{"compound": "Ni substituting for Al at the coincidence interface of Al3Sc(111) with Ti(0001)", "system": "most stable site, one solute atom per 0.87 nm², matched at 1:4 surface cells, rotated by 0°, Ti strained by -1.6% and -1.6%", "method": "r²SCAN", "remark": "an idealized interface, with no sites tried inside the Ti", "smallest Ni-Al spacing around the Ni solute [Å]": 2.75, "smallest Ni-Sc spacing around the Ni solute [Å]": 2.79, "Voronoi volume of the Ni solute [Å3]": 16.0}